crystal & symmetry & system & functional & result \\
\hline
ordered Mg0.5Cd0.5S0.5Se0.5 & #160 & under uniaxial strain of +1.5% in the [0001] direction & DFT (PBEsol) & strain energy per atom 1.123 meV per atom; axial stress under uniaxial loading (tensile positive) 0.960 GPa \\
corundum-type diindium trioxide & - & +1.5% shear, axes [0001] and [1-100] & DFT (r2SCAN) & strain energy per atom 0.649 meV per atom; τ 0.991 GPa \\
kesterite copper zinc tin selenide & - & +0.75% equibiaxial strain in (110) & DFT (r2SCAN) & strain energy per atom 0.912 meV per atom; average in-plane stress (σ_xx + σ_yy)/2 (tensile > 0) 0.840 GPa \\
scheelite lutetium vanadate & - & +2.4% [100] uniaxial strain, lateral dimensions fixed & PET-OMat-S (machine-learned potential) & strain energy per atom 5.255 meV per atom; axial stress under uniaxial loading (tensile positive) 5.950 GPa \\